Compound & Space group & System & Functional & Ionization potential [eV] & experimental value \\
\hline
Ag4SbPS6(010) & #8 & - & r2SCAN & 5.75 & - \\
Ge5P6(100) & #12 & - & r2SCAN & 5.66 & - \\
Na2ThAs2 & P-3m1 & (0001) surface & r2SCAN+rVV10 & 2.62 & - \\
InYN2(11-20) & #156 & - & r2SCAN & 4.24 & - \\
Ta2AgKSi4O14(001) & #4 & - & r2SCAN & 5.53 & - \\
Li3In2GaTe6 & I-42d & (110) surface & r2SCAN & 5.84 & - \\
CdBi2Te4(0001) & #166 & - & r2SCAN+rVV10 & 5.46 & - \\
SiC(100) & #136 & - & r2SCAN & 5.46 & SiC (phase not stated): ionisation energy = 6.5 eV (approximate value) \\
Sr3As2O8(0001) & #166 & - & r2SCAN & 4.89 & - \\
Ca2ThGeMo2O12(001) & #88 & - & r2SCAN & 7.42 & - \\
TaScO4(011) & #14 & - & r2SCAN & 7.87 & - \\
Zn2TeS(210) & #33 & - & r2SCAN & 5.90 & - \\